| crystal | space group | method | mean Bader basin volume (Fe) [Å³] | mean Bader basin volume (Al) [Å³] |
|---|---|---|---|---|
| Al₅Fe₆ | No. 12 | r2SCAN meta-GGA | 16.2 | 9.3 |